First-principles data

r2SCAN shifted to the HSE06 gap predicts that monoclinic Ac1 B3 Ca4 O10 (Cm) has a direct optical absorption onset E_onset at 1 μm⁻¹ of 6.69 eV, a computed offset of the absorption onset above the band gap of 0.88 eV, a direct optical absorption onset E_onset at 10 μm⁻¹ of 7.23 eV, a coefficient of direct absorption for 589 nm light of 0.00 per μm and an ideal solar conversion efficiency of a 0.5 micron thick PV cell without phonon-assisted absorption of 0.0 %.
r2SCAN shifted to the HSE06 gap + SOC predicts that orthorhombic sodium monouranate (Pccn) has a direct optical absorption onset E_onset at 1 μm⁻¹ of 3.78 eV, a computed offset of the absorption onset above the band gap of 0.24 eV, a direct optical absorption onset E_onset at 10 μm⁻¹ of 4.59 eV, a coefficient of direct absorption for 589 nm light of 0.00 per μm and an ideal solar conversion efficiency of a 0.5 micron thick PV cell without phonon-assisted absorption of 0.5 %.